Simulation summary

Ti4Ir2Co (No. 166), neutral vacancy on the Ti sublattice (7-fold site), 28-atom supercell by DFT-PBEsol -> density of states within about 0.4 eV of the Fermi level 0.837 states/eV per atom, largest spin moment on one atom 0.000 μB
B2 RhAl (No. 221), Re-for-Rh substitution, 1/16 substitution by DFT-HSE06 -> density of states within about 0.4 eV of the Fermi level 0.125 states/eV per atom
Hf4CuGa (No. 124) by optB88-vdW -> density of states within about 0.4 eV of the Fermi level 1.094 states/eV per atom
TiTaRu6 (No. 123), Pd-for-Ru substitution (next to 8 Ru and 4 Ti), 1/24 substitution by TM -> density of states within about 0.4 eV of the Fermi level 1.132 states/eV per atom
Ca4Zr3TaN8 (No. 166), P-for-N substitution (next to 3 Ca and 3 Zr), 1/16 substitution by DFT-HSE06 -> density of states within about 0.4 eV of the Fermi level 0.122 states/eV per atom
La2Rh3Ge (No. 194) by DFT-HSE06 -> density of states within about 0.4 eV of the Fermi level 0.512 states/eV per atom
Y5Al3C4 (P4/mbm), B substituting for C (next to 2 Al), 6.25% B by DFT-PBEsol -> density of states within about 0.4 eV of the Fermi level 0.349 states/eV per atom
La4In3 (No. 148) by DFT (LDA) -> density of states within about 0.4 eV of the Fermi level 1.025 states/eV per atom
Ba4In2O (No. 11), neutral N at an interstitial site, 28-atom supercell by DFT-PBEsol -> density of states within about 0.4 eV of the Fermi level 0.720 states/eV per atom
Ti2WPd3Ge3 (No. 38), neutral vacancy on the Ge sublattice (next to 6 Pd, 2 Ti and 1 W), 36-atom supercell by DFT-r2SCAN -> density of states within about 0.4 eV of the Fermi level 0.664 states/eV per atom
CaMgCu2P2 (No. 164), neutral native P interstitial, 24-atom supercell by HISS -> density of states within about 0.4 eV of the Fermi level 0.208 states/eV per atom
Mg2YPd5 (No. 139), neutral N at an interstitial site, 32-atom supercell by r2SCAN-L -> density of states within about 0.4 eV of the Fermi level 0.308 states/eV per atom
Pd2AuSe3 (No. 164) by DFT-r2SCAN -> density of states within about 0.4 eV of the Fermi level 0.329 states/eV per atom
Ti5MnIr6 (No. 10), vanadium-for-Ti substitution (next to 8 Ir and 4 Ti), 1/10 substitution by DFT-HSE06 (remark: not the ground state) -> density of states within about 0.4 eV of the Fermi level 0.276 states/eV per atom, spin polarisation near the Fermi level 4.63 %, net spin moment of the cell 11.07 μB, largest spin moment on one atom 4.264 μB
Cr3Si-type Mo3Pt by vdW-DF-cx -> density of states within about 0.4 eV of the Fermi level 1.023 states/eV per atom
Na2MgIrO4 (No. 10), N-for-O substitution (6-fold site), with 12.5% nitrogen by DFT-r2SCAN -> density of states within about 0.4 eV of the Fermi level 0.232 states/eV per atom, spin polarisation near the Fermi level -22.27 %, net spin moment of the cell 2.8 μB, largest spin moment on one atom 0.705 μB
Nb12InSb3 (Pmmm), neutral C interstitial, 32-atom cell by DFT-PBEsol (remark: doubtful: the average over energy may be far from the value at the Fermi level itself, and can even change the other way) -> density of states within about 0.4 eV of the Fermi level 0.711 states/eV per atom
LaPdCuZn (R3m), Al substituting for Zn, 1 in 8 by DFT-PBEsol -> density of states within about 0.4 eV of the Fermi level 0.606 states/eV per atom
Ta6FeAl2 (No. 189) by MS-B86bl -> density of states within about 0.4 eV of the Fermi level 0.647 states/eV per atom
Zr2TiNb2N5 (No. 107), C-for-N substitution (next to 2 Nb and 4 Zr), 1/25 substitution by GAM -> density of states within about 0.4 eV of the Fermi level 0.423 states/eV per atom
Pt7Al (No. 225), neutral vacancy on the Pt sublattice (next to 2 Al and 10 Pt), 32-atom supercell by PBEsol+SOC -> density of states within about 0.4 eV of the Fermi level 0.921 states/eV per atom
delafossite PdCoO2 (R-3m) by AM05 -> density of states within about 0.4 eV of the Fermi level 0.334 states/eV per atom
CrN (No. 87), Fe-for-Cr substitution, 1/12 substitution by DFT-PBEsol -> density of states within about 0.4 eV of the Fermi level 0.694 states/eV per atom
Sc4Ir3Ag (No. 166), neutral vacancy on the Sc sublattice (next to 3 Ag, 5 Ir and 6 Sc), 32-atom supercell by DFT-PBEsol -> density of states within about 0.4 eV of the Fermi level 0.470 states/eV per atom
Ir3RhSi4 (No. 6), neutral native Ir interstitial, 32-atom supercell by DFT (LDA) (remark: doubtful: a label or description may not fit the structure that was computed) -> density of states within about 0.4 eV of the Fermi level 0.347 states/eV per atom
Hf3Pd3Zn2 (No. 193), Cd-for-Pd substitution, 1/12 substitution by r2SCAN+rVV10+SOC -> density of states within about 0.4 eV of the Fermi level 0.561 states/eV per atom
NbMo2SSe5, neutral vacancy on the Se sublattice (site 1 of 5) in a sheet, 27-atom supercell by DFT-r2SCAN -> density of states within about 0.4 eV of the Fermi level 0.322 states/eV per atom
Mg3Y3AgZn2 (No. 157), neutral vacancy on the Y sublattice, 27-atom supercell by DFT-PBEsol -> density of states within about 0.4 eV of the Fermi level 0.845 states/eV per atom
Fe2CoNi (No. 47) by DFT-PBEsol -> density of states within about 0.4 eV of the Fermi level 1.224 states/eV per atom, spin polarisation near the Fermi level -20.59 %, largest spin moment on one atom 2.527 μB
Zr4GeP2 (No. 11), neutral antisite Zr on the Ge sublattice, 28-atom supercell by r2SCAN+SOC -> density of states within about 0.4 eV of the Fermi level 0.532 states/eV per atom
Fe2O3 (No. 167) by DFT (LDA) (remark: doubtful: the run may have ended in a false, metastable or unconverged electronic or spin state) -> density of states within about 0.4 eV of the Fermi level 0.902 states/eV per atom, spin polarisation near the Fermi level -74.24 %, largest spin moment on one atom 0.938 μB; vs expt.: ordered moment = 5 μB (α, corundum, for Fe, approximate, neutron diffraction)
Ta2WSe4Te2 (No. 156), neutral vacancy on the Te sublattice (site 2 of 2), 36-atom supercell by BEEF-vdW (remark: doubtful: the cells may differ in a second way, such as a distortion that only some of them made, so their differences needn't come from the stated change) -> density of states within about 0.4 eV of the Fermi level 0.509 states/eV per atom